Mn2SbPb [P-6m2] (+2% (0001) biaxial strain) was studied in GGA-PBE, where its volume equals 22 Å³/atom.

Within PET-OMat-S (machine-learned potential), MoW2ZrN4 [P3m1] is found to have a volume of 11 Å³/atom.